First-principles data

Calculations on intergranular diffusion of Cu along the Σ5 (310)[001] symmetrical tilt boundary in fcc Au with PBEsol (remark: the same calculation in r2SCAN missed its lab check; may depend on the cell's width) yield a diffusion barrier of the Cu_AuV_Au pair along [1-30] of 0.69 eV.